Calculated properties

[HSE06] Co1 Ni3 Pt2(101̄0) surface [No. 164], 9.1 Å thin film: electron work function = 4.73 eV